DFT results

Calculations on Ni substituting for Pd in Ca5Pd2Ge (space group Fmmm) (1 in 8) with DFT-r2SCAN yield an energy of substitution of 1.48 eV.
With SCAN+rVV10, we obtain for a (010)-oriented surface of MgCu$_{2}$SiSSe$_{3}$ (space group Cm) (7.9 Å film) an ionisation energy of 5.74 eV.